Simulation summary

Calculations on aqueous [Ga(CH3N5)(OH)2(H2O)3]⁺ (octahedral, singlet, ligand bound by 1 ring N, protonated at ring N; ligand, in any protonation state: 5-aminotetrazolate) with B3LYP-D4/C-PCM with no outer waters yield a bond length from Ga to the ligand's ring N of 2.069 Å, a shortest bond length from Ga to hydroxide of 1.862 Å, a longest bond length from Ga to hydroxide of 1.880 Å, a shortest bond length from Ga to water of 2.114 Å and a longest bond length from Ga to water of 2.205 Å.